Compound  Space group  Case  Functional  Remark  Result  measured
strontium zinc oxide (SrZnO<sub>2</sub>)  Cmcm  -  rigid-ion Morse (force field)  doubtful: the cell is unstable against strain in DFT  shear modulus (Hill average) 30.72 GPa; Young's modulus (Hill average) 83.39 GPa; Poisson's ratio (Hill average) 0.357; longitudinal speed of sound in a polycrystal 5.014 km/s; transverse speed of sound in a polycrystal 2.362 km/s; elastic Debye temperature 328.8 K  -
TiBr<sub>2</sub>I  Amm2  -  rVV10  doubtful: the average over energy may be far from the value at the Fermi level itself, and can even change the other way  density of states within about 0.4 eV of the Fermi level 0.878 states/eV per atom  -
Co<sub>9</sub>Se<sub>8</sub>  I4/mmm  neutral selenium vacancy (V<sub>Se</sub>) (5-fold site), 34-atom simulation cell  PBEsol+SOC  -  density of states within about 0.4 eV of the Fermi level 0.774 states/eV per atom; net spin moment of the cell 4.208 μB; largest spin moment on one atom 1.078 μB; largest orbital moment on one atom, in size 0.060 μB  -
Bi<sub>2</sub>Sb<sub>2</sub>Se<sub>3</sub>Te<sub>3</sub>  C2/m  neutral selenium self-interstitial (Se<sub>i</sub>), relative to the pure elements, supercell of 30 atoms  optB88-vdW  doubtful: it includes the strain energy of another functional's geometry  formation energy 1.51 eV  -
Ta<sub>8</sub>Nb<sub>3</sub>  C2/m  (110) surface plane, film 4.4 angstroms in thickness  r²SCAN  -  work function 4.12 eV  -
CrB-type manganese monoboride  -  (001) surface plane, film 4.4 angstroms in thickness  HSE  -  calculated band gap 0.00 eV  bulk MnB (Pnma): band gap 0 eV (a metal, no gap)
NaLiReI6  P312  -  DFT-LDA  not the ground state  net magnetic moment 0.33 μB/atom  -
CdHfF<sub>6</sub>  -  slab cut parallel to the (001) plane, thickness t ≈ 8 Å  r²SCAN  -  electron affinity 4.19 eV  -
YScO<sub>4</sub>  Cm  -  MACE-MPA-0 (machine-learned potential)  -  formation energy -3.04 eV/atom  -
InGaAl₃P₅  R3m, #160  -  LAK  -  hole mass (harmonic mean over directions) 0.410 m_e  -
Zr3SOSe3Te  Cm  -  r2SCAN+D3(BJ)  -  mean distance from S to its 3 nearest neighbours 2.587 Å; mean distance from O to its 3 nearest neighbours 2.131 Å  -
K<sub>2</sub>AgCoH<sub>6</sub>  P-3m1  (11-20) surface plane, film 11.2 angstroms in thickness  HSE  -  ionization energy 4.85 eV  -
Ti2CrTa3C6  P-1  Si substituting for C (next to 2 Cr, 3 Ta and 1 Ti), 1 in 12  PBEsol+DMFT  -  largest lasting moment of a d shell in the paramagnet 0.177 μB; largest instantaneous moment of a d shell 1.862 μB  -
Hf<sub>3</sub>Ti<sub>2</sub>C<sub>2</sub>N<sub>3</sub>  Imm2  (010) surface plane, film 8.9 angstroms in thickness  r2SCAN+SOC  -  work function 2.76 eV  -
thallium(I) periodate (TlIO<sub>4</sub>)  I4<sub>1</sub>/a  (001) surface plane, film 12.6 angstroms in thickness  HISS  -  calculated smallest direct gap 4.479 eV  -
Sn<sub>4</sub>Ge<sub>3</sub>Si<sub>9</sub>  Pm  -  r²SCAN  -  lattice constant a 7.077 Å; lattice constant b 4.077 Å; lattice constant c 13.46 Å  -
ZrMo<sub>2</sub>N<sub>3</sub>  P6<sub>3</sub>/mcm  boron atom occupying a nitrogen lattice site (B<sub>N</sub>), dopant: B, 16.7%  HSE  -  density of states within about 0.4 eV of the Fermi level 0.222 states/eV per atom  -
Cs4AuHCl2  P2/m  -  r²SCAN  -  calculated widest gap near the Fermi level 2.709 eV; calculated gap between filled and empty levels 2.709 eV  -
stannite-type Cu<sub>2</sub>HgGeS<sub>4</sub>  -  -  HSE  -  calculated widest gap near the Fermi level 1.129 eV; calculated gap between filled and empty levels 1.129 eV  Cu2HgGeS4 (high-temperature orthorhombic, Pmn21): band gap 1.6 eV
TaRh<sub>2</sub>Al  I4/mmm  -  SCAN  -  density of states within about 0.4 eV of the Fermi level 0.379 states/eV per atom  -
HfZrMo  I4mm  (100) surface plane, film 5.0 angstroms in thickness  GGA-PBEsol  -  density of states within about 0.2 eV of the Fermi level 1.290 states/eV per atom  -
SrLa<sub>2</sub>  I4/mmm  (110) surface plane, film 10.6 angstroms in thickness  AM05  -  density of states within about 0.2 eV of the Fermi level 1.556 states/eV per atom  -
CsCaMnCl<sub>6</sub>  C2  -  HSE12  -  net magnetic moment 0.44 μB/atom  -
TiSn3S4Se4  C2  Cl substituting for Se (site 1 of 2), 1 in 8  r²SCAN  -  lattice constant a 12.93 Å; lattice constant b 7.508 Å; lattice constant c 7.410 Å; mean distance from the doped site to its 3 nearest neighbours 2.742 Å; change in volume per atom -0.019 %  -